Simulation summary

*CH₃C(O)NCH → *CH₃C(O)NC + *H over Ir(111)
functional: r²SCAN+rVV10//rev-vdW-DF2
remark: not checked against measurements
reaction energy (each species adsorbed separately): -0.27 eV

SiCl₃OCH(CH₂N(CH₃)₂)(CH₃)* → dmap* + SiCl₃* on Ni-terminated δ-Ni₂Si(100) (b < a < c), dmap: 1-dimethylamino-2-propoxide
functional: RPBE//rev-vdW-DF2
remark: not checked against measurements
reaction energy (each species adsorbed separately): -0.59 eV

elementary step CH₃CH(CH₃)NCCHN* → CH₃C(CH₃)NCCHN* + H* at the Co/Si-terminated (100) surface of CoSi
functional: r²SCAN+rVV10//rev-vdW-DF2
remark: not checked against measurements; the slab's lower magnetic state isn't used
reaction energy (each species adsorbed separately): 0.49 eV

bare W(110), reaction NMe3 → C3H8N* + H* (by C-H scission; NMe3 = trimethylamine), 1.13 nm² cell
functional: rev-vdW-DF2//r²SCAN+rVV10
remark: not checked against measurements
reaction energy (from the separated reactants to the adsorbed products, with the surface annealed): -2.02 eV

*CH₃C(C)CH → *CH₂C(C)CH + *H over Ru(101̄5)
functional: RPBE//rev-vdW-DF2
remark: not checked against measurements
reaction energy (each species adsorbed separately): 0.40 eV

the reaction Si3H8* + I* → SiH3SiH2SiH2* + HI* on Si-terminated tetragonal MoSi2(112)
functional: RPBE//rev-vdW-DF2
remark: not checked against measurements
reaction energy (each species adsorbed separately): 0.68 eV

elementary step OH* + * → H* + O* on Rh(211) with 7.5 O/nm² pre-adsorbed, 1.07 nm² cell
functional: optB88-vdW//rev-vdW-DF2
remark: not checked against measurements
reaction energy (each species adsorbed separately): 0.92 eV

splitting of surface-bound BOC(CH₃)(CHC(CH₃)(O)) into surface-bound acac and one B adatom on the (0001) face of Co, acac: acetylacetonate
functional: optB88-vdW//rev-vdW-DF2
remark: not checked against measurements
reaction energy (each species adsorbed separately): 0.77 eV

hydroxylated (101) surface of α-cristobalite SiO₂, 4.9 OH nm⁻², all single silanols, reaction O-AlEt2* → O-Al(CH2CH2)* + C2H6 (hydrogen transfer between ligands; following O-H* + AlEt3 → O-AlEt2* + C2H6; the grafted Al is bonded to one O and one OH of the surface), 1.63 nm² cell
functional: HSE06-D3(BJ)//r²SCAN+rVV10
remark: not checked against measurements
reaction energy (to the separated products): 1.88 eV
reaction energy (to the adsorbed products, before desorption): 1.58 eV
desorption energy of the gaseous product: 0.30 eV

surface reaction CH₃OH_ads → CH₃_ads + OH_ads at the Al/Ni-terminated (110) surface of NiAl
functional: optB88-vdW//rev-vdW-DF2
remark: not checked against measurements
reaction energy (each species adsorbed separately): -0.39 eV

*CF₂C(O)CC(CF₃)O → *CF₃C(O)CC(CF)O + *F over Cu(111)
functional: RPBE//rev-vdW-DF2
remark: not checked against measurements
reaction energy (each species adsorbed separately): 0.19 eV

elementary step AlF₂* → AlF* + F* at the Al/Ir-terminated (110) surface of IrAl
functional: optB88-vdW//rev-vdW-DF2
remark: this method puts whole depositions too far uphill
reaction energy (each species adsorbed separately): 0.83 eV